Simulation summary

| Crystal | Functional | Remark | ΔE vs. bulk WZ (P63mc) [meV per cation] |
|---|---|---|---|
| bulk layered hexagonal (P63/mmc) GaN | PBEsol on r²SCAN+rVV10 geometries | not checked against measurements | 470.8 |